Calculated properties

compound, space group, case, theory, average distance from the dopant site to its 11 nearest neighbors [Å], per-atom volume change ΔV/V_0 [%]
LiAuSn, P63/mmc, "Cd substituting for Au, 25% Cd", DFT-PBE, 3.153, 3.501